Calculated properties

Formula & System & Method & Remark & Mean germanium–ligand distance [angstrom] & Effective coordination number of Ge \\
\hline
r-GeO2 (rutile phase) & P42/mnm, stress-free & r2SCAN+rVV10 & not checked against measurements & 1.887 & 6 \\